Q: What does r2SCAN+rVV10 give for the reaction S-H* + SiH3(NiPr2) → S-SiH3* + HNiPr2 (first ligand exchange) on Ge(100)-(2×1), with one SH and one H on each dimer, and every SH on the same side of the row (1.28 nm² cell) (remark: not checked against measurements)?
A: The adsorption energy before reaction (negative if bound) is -0.53 eV, the reaction energy (from the separated reactants to the separated products) is -0.51 eV, the reaction energy (from the separated reactants to the adsorbed products, before desorption) is -0.95 eV and the desorption energy of the gaseous product is 0.44 eV.

Q: What does r2SCAN+rVV10 give for the etch step H2O2(g) → H2O (near the surface, with no covalent bond to it) + O (on its neighbour Si and a further Si), with the surface's Si-Si parted (the first reaction of H2O2 near the Ge-Si back bond of (*Si)2(*SiH)GeH) on Si0.5Ge0.5(100) (2×1) reconstruction with one H on each atom of the dimers (near the site: one Si atom starts bonded to Si at 2.35, Ge at 2.38, Ge at 2.40, Ge at 2.41 Å, 1.22 nm² cell) (remark: not checked against measurements; one random arrangement of the alloy)?
A: The adsorption energy before reaction (negative if bound) is -0.30 eV and the reaction energy (from the separated reactants to the product) is -5.09 eV.

Q: What does RPBE//r2SCAN+rVV10 give for the reaction Si2H6(g) → SiH3* + SiH3* (dissociative adsorption; SiH3 goes to the Sb atom and SiH3 to the Ga atom) at two bonded surface atoms (bare Ga and bare Sb) on clean (110) surface of GaSb (in-plane supercell area 1.58 nm²) (remark: not checked against measurements)?
A: The adsorption energy before reaction (negative if bound) is 0.25 eV and the reaction energy (from the separated reactants to the product) is 0.00 eV.

Task: estimate the rev-vdW-DF2//r2SCAN+rVV10 result for the reaction MeOH → OMe* + H* (dissociative adsorption) on bare AlN(10-10) surface (in-plane supercell area 0.93 nm²) (remark: not checked against measurements).
Answer: adsorption energy before reaction (negative if bound) -1.47 eV and reaction energy (from the separated reactants to the product) -2.90 eV

Task: estimate the ωB97M-V//r2SCAN+rVV10 result for the ligand transfer F* + SiCl(CH3)3 → Cl* + SiF(CH3)3, which hands Cl to a top Zr atom (originally bonded to 5 F and 3 O) on fluorinated m-ZrO2(-111), F areal density 18.0 × 10¹⁴ cm⁻² (1.33 nm² slab cell) (remark: not checked against measurements; the starting site has a lower form; the surface is metastable, as it has a lower form).
Answer: adsorption energy before reaction (negative if bound) -0.66 eV, reaction energy (from the separated reactants to the adsorbed products, before desorption) -0.66 eV and reaction energy (from the separated reactants to the separated products, in the surface's lowest form found) 0.02 eV

Q: What does HSE06-D3(BJ)//r2SCAN+rVV10 with a ωB97M-V cluster correction give for the etch step (*Si)(*SiH)Si(OH)2 + HF(g) → (*SiH)SiF(OH)2 + *SiH (HF breaking the Si-Si back bond; once the site has reacted with 1 H2O) on Si(110), with one H on each top Si atom (1.25 nm² cell) (remark: not checked against measurements)?
A: The adsorption energy before reaction (negative if bound) is -0.50 eV and the reaction energy (from the separated reactants to the product) is -2.08 eV.

Q: What does ωB97M-V//r2SCAN+rVV10 give for the ligand transfer F* + AlCl(CH3)2 → Cl* + AlF(CH3)2, which hands Cl to a top Sc atom (originally bonded to 6 F) on sixfold-coordinated site on ScF3(100) (1.62 nm² slab cell) (remark: not checked against measurements)?
A: The adsorption energy before reaction (negative if bound) is -2.33 eV, the reaction energy (from the separated reactants to the separated products) is -0.23 eV, the reaction energy (from the separated reactants to the adsorbed products, before desorption) is -2.77 eV and the desorption energy of the gaseous product is 2.54 eV.

Task: estimate the HSE06-D3(BJ)//r2SCAN+rVV10 result for the ligand transfer F* + SiCl(CH3)3 → Cl* + SiF(CH3)3, which hands Cl to a top Hf atom (originally bonded to 5 F and 1 O) on amorphous HfO2 with 6.7 F per nm² (1.19 nm² cell) (remark: not checked against measurements; one patch of a glass that a learned potential made; the surface is metastable, as it has a lower form).
Answer: adsorption energy before reaction (negative if bound) -0.98 eV, reaction energy (from the separated reactants to the separated products) -0.16 eV, reaction energy (from the separated reactants to the adsorbed products, before desorption) -0.84 eV and desorption energy of the gaseous product 0.68 eV

Q: What does HSE06-D3(BJ)//r2SCAN+rVV10 give for the ligand transfer F* + Sn(CH3)4 → CH3* + SnF(CH3)3, which hands CH3 to a top Si atom (originally bonded to 3 O and 1 F) on α-cristobalite SiO2(101) with 4.9 F per nm² (1.63 nm² cell) (remark: not checked against measurements)?
A: The adsorption energy before reaction (negative if bound) is -0.46 eV, the reaction energy (from the separated reactants to the separated products) is 0.24 eV, the reaction energy (from the separated reactants to the adsorbed products, before desorption) is -0.32 eV and the desorption energy of the gaseous product is 0.56 eV.

Q: What does HSE06-D3(BJ)//r2SCAN+rVV10 give for the reaction InMe3 → InMe2* + Me* (dissociative adsorption) on bare InAs(110) surface (in-plane supercell area 1.57 nm²) (remark: not checked against measurements)?
A: The adsorption energy before reaction (negative if bound) is -1.38 eV and the reaction energy (from the separated reactants to the product) is -1.72 eV.

Task: estimate the HSE06-D3(BJ)//r2SCAN+rVV10 result for the reaction N-H* + VO(OiPr)3 → N-VO(OiPr)2* + iPrOH (first ligand exchange) on β-Si3N4(0001), surface coverage 6.0 NH2 nm⁻² and 6.0 NH nm⁻² (in-plane supercell area 1.50 nm²) (remark: not checked against measurements).
Answer: adsorption energy before reaction (negative if bound) -1.01 eV, reaction energy (from the separated reactants to the separated products) -0.33 eV, reaction energy (from the separated reactants to the adsorbed products, before desorption) -0.76 eV and desorption energy of the gaseous product 0.43 eV

Q: What does rev-vdW-DF2//r2SCAN+rVV10 give for the ligand transfer F* + AlCl3 → Cl* + AlFCl2, which hands Cl to a top Li atom (originally bonded to 5 F) on LiF(100) (1.18 nm² slab cell) (remark: not checked against measurements)?
A: The adsorption energy before reaction (negative if bound) is -1.60 eV, the reaction energy (from the separated reactants to the separated products) is 0.12 eV, the reaction energy (from the separated reactants to the adsorbed products, before desorption) is -1.38 eV and the desorption energy of the gaseous product is 1.50 eV.

Q: What does r2SCAN+rVV10 give for the ligand transfer F* + AlCl(CH3)2 → CH3* + AlFCl(CH3), which hands CH3 to a top Mg atom (originally bonded to 5 F) on MgF2(110) (1.58 nm² slab cell) (remark: not checked against measurements)?
A: The adsorption energy before reaction (negative if bound) is -1.97 eV, the reaction energy (from the separated reactants to the adsorbed products, before desorption) is -0.72 eV and the reaction energy (from the separated reactants to the separated products, in the surface's lowest form found) is 1.56 eV.

Task: estimate the r2SCAN+rVV10 result for the reaction O-H* + GeMe4 → O-GeMe3* + CH4 (first ligand exchange) on hydroxylated α-Al2O3(0001) surface with 15.3 nm⁻² of bridging OH (A_cell = 1.37 nm²) (remark: not checked against measurements).
Answer: adsorption energy before reaction (negative if bound) -0.46 eV, reaction energy (from the separated reactants to the separated products) 0.71 eV, reaction energy (from the separated reactants to the separated products, at the best site found) -0.72 eV, reaction energy (from the separated reactants to the adsorbed products, before desorption) 0.48 eV and desorption energy of the gaseous product 0.23 eV

Task: estimate the RPBE//r2SCAN+rVV10 result for the ligand transfer F* + AlCl(CH3)2 → Cl* + AlF(CH3)2, which hands Cl to a top Ga atom (originally bonded to 3 F and 2 O) on fluorinated β-Ga2O3(010) with 11.6 F/nm² (1.37 nm² slab cell) (remark: not checked against measurements; the surface is metastable, as it has a lower form).
Answer: adsorption energy before reaction (negative if bound) -0.75 eV and reaction energy (from the separated reactants to the adsorbed products, before desorption) -0.77 eV

Q: What does HSE06-D3(BJ)//r2SCAN+rVV10 give for the etch step CH3Cl(g) → CH3 (on 1 P) + Cl (on 1 In) (CH3Cl breaking its C-Cl bond) on bare InP(110) surface (1.47 nm² slab cell) (remark: not checked against measurements)?
A: The adsorption energy before reaction (negative if bound) is -0.63 eV and the reaction energy (from the separated reactants to the product) is -1.88 eV.

Task: estimate the rev-vdW-DF2//r2SCAN+rVV10 result for the etch step CF3I(g) → CF3 (on 1 O) + I (on 3 In) (CF3I breaking its C-I bond) on pristine (111) facet of bixbyite-phase In2O3 (A_cell = 1.78 nm²) (remark: not checked against measurements).
Answer: adsorption energy before reaction (negative if bound) -0.73 eV and reaction energy (from the separated reactants to the product) -3.21 eV

Q: What does rev-vdW-DF2//r2SCAN+rVV10 give for the ligand transfer F* + Hhfac → hfac* + HF, which hands hfac to a top Ga atom (originally bonded to 5 F) on five-coordinate site of GaF3(01-12) (2.01 nm² slab cell) (remark: not checked against measurements)?
A: The adsorption energy before reaction (negative if bound) is -1.29 eV, the reaction energy (from the separated reactants to the separated products) is -0.61 eV, the reaction energy (from the separated reactants to the adsorbed products, before desorption) is -0.74 eV and the desorption energy of the gaseous product is 0.13 eV.

Task: estimate the rev-vdW-DF2//r2SCAN+rVV10 result for the reaction GeH4 → GeH3* + H* (dissociative adsorption) on uncovered Al(111) surface (in-plane supercell area 1.10 nm²) (remark: not checked against measurements).
Answer: adsorption energy before reaction (negative if bound) -0.20 eV and reaction energy (from the separated reactants to the product) -0.12 eV

Q: What does r2SCAN+rVV10 give for the reaction H2O(g) → OH* + H* (dissociative adsorption; OH goes to the Ga atom and H to the As atom) at a threefold atom at the trench's edge and the dimer atom that it bears (bare Ga and bare As) on clean GaAs(001)-β2(2×4) (2.55 nm² cell) (remark: not checked against measurements)?
A: The adsorption energy before reaction (negative if bound) is -0.89 eV and the reaction energy (from the separated reactants to the product) is -0.62 eV.

Q: What does HSE06-D3(BJ)//r2SCAN+rVV10 give for the reaction H2(g) + Cl* → H* + HCl(g) (exchange with a surface group; the molecule's H atom bonds to the surface group's Cl atom, and the rest of the molecule stays on the surface) at a surface In atom on (0001) surface of InN, hydrogen-terminated away from the reaction site (θ_H = 0.75 ML, neighbouring In site occupied by H, cell area 1.30 nm²) (remark: not checked against measurements)?
A: The adsorption energy before reaction (negative if bound) is -0.21 eV and the reaction energy (from the separated reactants to the separated products) is 1.35 eV.

Q: What does RPBE//r2SCAN+rVV10 give for the etch step *TiF2 + HCl(g) → *TiF2-Cl + H (on 1 O) (HCl splitting its H-Cl bond) on anatase TiO2(101), fluorinated, with 5.2 terminal F and 5.2 bridging F nm⁻² (A_cell = 1.16 nm²) (remark: not checked against measurements)?
A: The adsorption energy before reaction (negative if bound) is 0.07 eV, the reaction energy (from the separated reactants to the product) is 1.33 eV and the energy of the same dissociation (from the separated reactants to its lowest product found, which may be bonded otherwise than in the equation) is 1.46 eV.

Q: What does rev-vdW-DF2//r2SCAN+rVV10 give for the reaction Ti(NMe2)4 → Ti(NMe2)3* + NMe2* (dissociative adsorption) on uncovered Ag(111) surface (in-plane supercell area 1.15 nm²) (remark: not checked against measurements)?
A: The adsorption energy before reaction (negative if bound) is -0.77 eV and the reaction energy (from the separated reactants to the product) is -0.03 eV.

Q: What does RPBE//r2SCAN+rVV10 give for the reaction SiCl2(g) → SiCl2* (addition to dangling bonds; one Si atom bonds to the bare site) at a bare Si atom on otherwise H-covered 3C-SiC(001)-2×1 (Si-H at a neighbouring site, 1.52 nm² periodic surface cell) (remark: not checked against measurements)?
A: The adsorption energy before reaction (negative if bound) is 0.20 eV and the reaction energy (from the separated reactants to the product) is -0.87 eV.